First-principles data

| crystal | space group | system | functional | softest optical mode frequency at q = 0 (negative if unstable) [cm-1] |
|---|---|---|---|---|
| CuSnBiTe | R3m, #160 | - | PET-MAD-S 1.6 (machine-learned potential) | 27.76 |
| SrPb5Te6 | C2/m | on the lattice of SrCa5Te6 | HSE06 | 37.07 |
| Pb2In2STe4 | R3m, #160 | same cell size and shape as Pb2Bi2STe4 | r2SCAN+rVV10 | -35.67 |
| chalcopyrite CdGeP2 | I-42d, #122 | +0.5% biaxial strain parallel to (001) | PET-OMat-S (machine-learned potential) | 62.61 |